compound	space group	functional	remark	calculated VBM–CBM gap [eV]
rhombohedral potassium acid fluoride	R3̄m	HSE	-	8.7
MgSnSb2	I-42d	GW (G0W0 from r2SCAN)	-	1.1
monoclinic SnPO₄	P2₁/c	HSE	-	4.8
monoclinic Co₃Ni₄Ir₂	C2/m	r²SCAN	-	0.0
Ca3Al2Sb4	Pnnm	HSE	-	0.6
monoclinic Rb₂NpO₂Cl₄	C2/m	r2SCAN+rVV10	-	1.3
orthorhombic ordered PdSn₀.₅Si₀.₅	Pmn2₁	HSE	-	0.0
orthorhombic La₂NiZrS₅	Cmc2₁	HSE	-	0.5
tetragonal La₂ZrAu₃Al₄	P4̄m2	r²SCAN	-	0.0
hexagonal MgZr₆Sb₂	P6̄2m	r²SCAN	-	0.0
SrNiO3	Pm-3m	r2SCAN+U	-	0.0
orthorhombic AgAu₃Zn₂	Cmmm	r²SCAN	-	0.0
monoclinic Rb₂BaZn₂Se₄	C2/m	HSE	-	2.5
tetragonal CuTaF₆	I4/m	HSE	-	2.9
FrMnF4·2H2O	C2/c	HSE	-	4.1
monoclinic KCaHgCl₅	C2/c	r2SCAN+rVV10	-	3.4
tetragonal KNaMg₂P₂	P4mm	HSE	-	2.2
monoclinic gallium bismide	C2/m	r2SCAN+rVV10	-	0.0
tetragonal LaRhSb₂	P4/nmm	HSE	-	0.0
triclinic C₁₂H₉BrN₂O	P1̄	r2SCAN+rVV10	-	2.8
rhombohedral Li₃Sc₃TcO₈	R3̄m	HSE	-	3.3
tetragonal LaBiPuO₂	I4mm	HSE	-	0.0
La2ScCo9	R-3m	HSE	-	0.0
Ca3NiCu3	C2/m	r²SCAN	-	0.0
La6P2TeS3	C2/m	HSE	-	0.0
LiCeOSe	P4/nmm	HSE	-	2.9
Co5RhO8	R-3m	HSE	-	3.0
trigonal HfTi₃Sb₂As₂	P3m1	r²SCAN	-	0.0
orthorhombic Ag₂BiInS₄	Pmn2₁	HSE	-	1.9
orthorhombic Tl₂ErF₅	Immm	HSE	4f levels left out	4.9
BaAuTe2	I-42d	HSE	-	0.0
trigonal LaIrSbO₆	P312	r²SCAN	-	0.3